Simulation summary

Calculations on ZrTi4N6 (Cmcm) with r²SCAN yield a shear modulus of 168 GPa and a Young's modulus of elasticity of 416 GPa.

Calculations on the (10-11) face of Zr4SiCN4 (R3m) with r²SCAN yield a γ_surf of 2.22 J m-2.

Calculations on Mg3Zn15Ge2F40 (P1) with HSE yield a net magnetic moment μ of 0.00 μ_B/atom.

Calculations on MnFe6Co4Al (P4/nmm) with r²SCAN yield a density of 7.85 g cm⁻³, an energy relative to competing phases of 17 meV atom⁻¹, an E_coh of 4.69 eV/atom and an electronic density of states at the Fermi level N(EF) of 0.40 per eV per atom.

With r²SCAN, we obtain for NbNi4Pb (P4/nmm) a computed band gap Eg of 0.00 eV.

With derived from HSE06, and from the study of doping limits (r2SCAN+rVV10, against HSE06's band edges), we obtain for Li3NbSe4 (Pna2_1) a width of the Fermi-level window between the doping limits of 0.66 eV.

With r²SCAN, we obtain for the (101) face of BaCaSn (Pnma) an ionization energy of 2.56 eV.

Calculations on the (210) face of Ca2As7I (P2_13) with r²SCAN (remark: perhaps lowered by a distortion) yield a γ_surf of 0.26 J m-2.

With r²SCAN, we obtain for the (10-10) face of magnesium monosulfide (P6_3/mmc) a γ_surf of 0.73 J m-2.

Calculations on H in an interstitial position in Li8Ti18N27 (P-31m) with r²SCAN yield an E_bind (single H interstitial) of 1.72 eV, an effective volume of one added hydrogen atom of 0.3 Å^3 and a net cell magnetic moment change ΔM for one added H atom of 0.00 μ_B.

Calculations on Cs2K2ZnIn2As4 (Pccm) with a learned potential, on slabs that it relaxed and DFT didn't yield a ⟨γ⟩_Wulff (MLIP-relaxed slabs, not DFT-relaxed) of 0.19 J m-2, a relative area of the predominant {hkl} family on the equilibrium crystal shape (ECS), from MLIP-optimized slabs without DFT reoptimization of 47 %, a Wulff shape flatness (MLIP-relaxed slabs, no DFT relaxation) of 1.11, an equilibrium morphology elongation (slabs optimised with an ML potential, not with DFT) of 3.04 and a sphericity Ψ of the Wulff construction from slabs optimized with a machine-learned interatomic potential and not with DFT of 0.72.

With r2SCAN+U, we obtain for alpha-Sr2VO4 (I4/mmm) a max. atomic moment of 0.77 μ_B, a saturation magnetization of 0.00 T and an energetic preference for ferromagnetism over the lowest-lying alternative ordering of -11 meV per magnetic atom.

Calculations on Bi2SeS2 (Pnma) with r2SCAN+rVV10 yield a density of 7.14 g cm⁻³, an energy relative to competing phases of 4 meV atom⁻¹ and an E_coh of 3.23 eV/atom.

With r2SCAN+rVV10, we obtain for Ca3TeSeS (P6_3mc) a bulk elastic modulus of 52 GPa.

Calculations on AgRhS2 (P63/mmc) with r2SCAN+rVV10 yield a shear modulus of 23 GPa and a Young's modulus of elasticity of 65 GPa.

With HSE, we obtain for CsAgTe (P-1) a computed band gap Eg of 1.99 eV.